First-principles data

loss of Cl⁺ from gas-phase MoF5Cl⁺ leaving neutral MoF5 / ωB97M-V//ωB97X-D3(BJ) (remark: not checked against measurements) / dissociation energy at 0 K: 3.34 eV
O⁻ + CrO(NH2)2 dissociation channel of isolated CrO2(NH2)2⁻ / ωB97M-V//ωB97X-D3(BJ) (remark: not checked against measurements; unsure, as CCSD(T) disagrees; the double hybrid and the other functionals disagree) / dissociation energy at 0 K: 5.14 eV
gas-phase dissociation BH(OiPr)⁻ → B(OiPr) + H⁻ / ωB97M-V//ωB97X-D3(BJ) (remark: not checked against measurements) / dissociation energy at 0 K: 1.63 eV
gas-phase dissociation AlH2(nBu)⁻ → AlH(nBu)⁻ + H / ωB97M-V//ωB97X-D3(BJ) (remark: not checked against measurements) / dissociation energy at 0 K: 2.76 eV
GeH(OH)2⁺ → GeH(OH)⁺ + OH (gas phase) / ωB97M-V//ωB97X-D3(BJ) (remark: not checked against measurements) / dissociation energy at 0 K: 4.25 eV
the gas-phase dissociation GeHI3⁻ → GeI3⁻ + H / ωB97M-V//ωB97X-D3(BJ) (remark: not checked against measurements) / dissociation energy at 0 K: 1.26 eV
gas-phase dissociation GeF4(PMe3)⁺ (in loosely held pieces) → GeF4 + PMe3⁺ / ωB97M-V//ωB97X-D3(BJ) (remark: not checked against measurements) / dissociation energy at 0 K: 0.16 eV
gas-phase dissociation Mo(NtBu)H2⁻ → Mo(NtBu)H + H⁻ / ωB97M-V//ωB97X-D3(BJ) (remark: not checked against measurements) / dissociation energy at 0 K: 3.16 eV
loss of I⁺ from gas-phase CFBr2I⁺ leaving neutral CFBr2 / ωB97M-V//ωB97X-D3(BJ) (remark: not checked against measurements) / dissociation energy at 0 K: 2.47 eV
the gas-phase dissociation SiHClBr2⁻ → SiClBr2⁻ + H / ωB97M-V//ωB97X-D3(BJ) (remark: not checked against measurements) / dissociation energy at 0 K: 1.48 eV
gas-phase dissociation CH2=C=CH2⁺ → CH2C≡CH + H⁺, parent molecule: allene / ωB97M-V//ωB97X-D3(BJ) (remark: not checked against measurements) / dissociation energy at 0 K: 7.89 eV
bond cleavage in gaseous RhOI2⁻ yielding RhOI⁻ and a neutral I atom / ωB97M-V//ωB97X-D3(BJ) (remark: not checked against measurements; unsure, as CCSD(T) disagrees) / dissociation energy at 0 K: 2.25 eV
gas-phase dissociation AlMe2(NiPr2)⁻ → AlMe(NiPr2)⁻ + CH3 / ωB97M-V//ωB97X-D3(BJ) (remark: not checked against measurements; the ion is at best metastable) / dissociation energy at 0 K: 2.30 eV
the gas-phase dissociation MoCl3(OEt)⁺ → MoCl3 + OEt⁺ (rearranged) / ωB97M-V//ωB97X-D3(BJ) (remark: not checked against measurements) / dissociation energy at 0 K: 1.39 eV
loss of Br⁺ from gas-phase SiCl2Br⁺ leaving neutral SiCl2 / ωB97M-V//ωB97X-D3(BJ) (remark: not checked against measurements) / dissociation energy at 0 K: 5.97 eV
gas-phase dissociation InMe2(NC4H8)⁻ → InMe(NC4H8) + CH3⁻, ligand: pyrrolidino / ωB97M-V//ωB97X-D3(BJ) (remark: not checked against measurements) / dissociation energy at 0 K: 3.06 eV